DFT results

Q: What does r2SCAN give for a sheet of Ag2TcI6 [R-3] (1 layer)?
A: The theoretical E_g is 0.00 eV.

Q: What does r2SCAN give for a neutral Ni vacancy defect (Vac_Ni) (site 3 of 3) in Fe₂Pt₃Ni₃ [Pmmm, orthorhombic] (pure-element reservoirs, 32-atom supercell)?
A: The defect formation enthalpy ΔH_f is 1.35 eV.

Q: What does PBEsol give for MnFe₂Ni₃(101) surface [P4/nmm, tetragonal] (film 9.9 angstroms in thickness)?
A: The total magnetic moment per atom is 1.69 μ_B/atom.

Q: What does HSEsol give for Sc₂NiAl(110) surface [P4/mmm, tetragonal] (film 6.8 angstroms in thickness) (remark: doubtful: it includes the strain energy of another functional's geometry)?
A: The surface energy per unit area is 1.57 J m-2.

Task: estimate the HSE06 result for Sc₂MoMn(110) surface [P4mm, tetragonal] (film 4.3 angstroms in thickness) (remark: doubtful: it includes the strain energy of another functional's geometry).
Answer: surface energy per unit area 1.77 J m-2

Q: What does BEEF-vdW give for Pb₂ZrNbO₆ [R3m, rhombohedral]?
A: The average DOS within approximately ±0.4 eV of the Fermi level is 0.388 states/eV per atom.

Q: What does r2SCAN give for ZrPbO₄(110) surface [I4₁md, tetragonal] (film 9.8 angstroms in thickness)?
A: The CBM depth below vacuum is 6.33 eV.

Q: What does PET-MAD-S 1.6 (machine-learned potential) give for NbPd(101) surface [P4/mmm, tetragonal] (film 9.2 angstroms in thickness)?
A: The surface energy per unit area is 2.26 J m-2.

Task: estimate the HSE12s result for Cs₂PdS₂(010) surface [Immm, orthorhombic] (film 14.7 angstroms in thickness).
Answer: theoretical E_g 1.90 eV

Q: What does r2SCAN give for Sc₆SiS₅ [C2/m, monoclinic]?
A: The mean atomic volume is 18.2 Å³ per atom.

Task: estimate the r2SCAN result for AuBiOS [Cmme, orthorhombic].
Answer: a 5.652 Å, b-axis lattice constant 5.671 Å, c 9.212 Å, crystallographic density D_x 10.21 g/cc, average nearest-neighbor distance ⟨d_NN⟩ 2.368 Å and average distance from S to its 2 nearest neighbors 2.387 Å

Q: What does PBEsol give for Y2Sb [I4/mmm]?
A: The mean atomic volume is 26.8 Å³ per atom.

Task: estimate the MACE-MPA-0 (machine-learned potential) result for Co on the Ti site (Co_Ti) in Ni3Sn-type Ti₃In (1 out of 18).
Answer: energy of substitution 0.38 eV

Q: What does LDA give for TiSn2PtS8 [P2/m]?
A: The average DOS within approximately ±0.4 eV of the Fermi level is 0.230 states/eV per atom.

Task: estimate the r2SCAN result for the (110) surface of HfTi2AlN [Cmcm] (6.0 Å film).
Answer: average DOS within approximately ±0.2 eV of the Fermi level 1.042 states/eV per atom

Task: estimate the r2SCAN result for CaCu₂Ge(101̄0) surface [P6₃/mmc, hexagonal] (film 3.6 angstroms in thickness).
Answer: surface energy per unit area 1.33 J m-2

Task: estimate the r2SCAN result for Co substituting for Ni in Pt7Ni [Fm-3m] (1 in 4).
Answer: average DOS within approximately ±0.4 eV of the Fermi level 1.175 states/eV per atom, DOS spin polarization near E_F -25.64 % and maximum site-projected spin moment 2.350 μ_B

Q: What does HSE06 give for Cl on the Se site (Cl_Se) in BeZnSe₂ [P4̄m2, tetragonal] (1 out of 16) (remark: doubtful: it includes the strain energy of another functional's geometry)?
A: The energy of substitution is 2.39 eV.

Task: estimate the PBEsol result for neutral interstitial Cu (Cuᵢ) in NaMgCuF₆ [P312, trigonal] (27-atom supercell).
Answer: total spin moment per cell 5 μ_B and maximum site-projected spin moment 0.942 μ_B

Task: estimate the HSE06 result for a neutral Ir-on-Si antisite defect (Ir_Si) (site 2 of 2) in SrCaIr₂Si₂ [P4mm, tetragonal] (pure-element reservoirs, 24-atom supercell) (remark: doubtful: it includes the strain energy of another functional's geometry).
Answer: defect formation enthalpy ΔH_f 2.88 eV

Task: estimate the TM result for Ti₆C₃O₂(110) surface [C2/m, monoclinic] (film 13.0 angstroms in thickness) (remark: doubtful: it includes the strain energy of another functional's geometry).
Answer: surface energy per unit area 3.07 J m-2

Task: estimate the PBEsol result for a neutral N-on-C antisite defect (N_C) in Ta₄CN [C2/m, monoclinic] (pure-element reservoirs, 36-atom supercell).
Answer: defect formation enthalpy ΔH_f -0.75 eV

Task: estimate the r2SCAN result for LaRhSiN [P4/nmm, tetragonal].
Answer: average DOS within approximately ±0.2 eV of the Fermi level 0.332 states/eV per atom

Q: What does r2SCAN give for S on the Se site (S_Se) in Hf₂Se₃ [R3̄, rhombohedral] (16.7% S doping)?
A: The average DOS within approximately ±0.4 eV of the Fermi level is 0.386 states/eV per atom.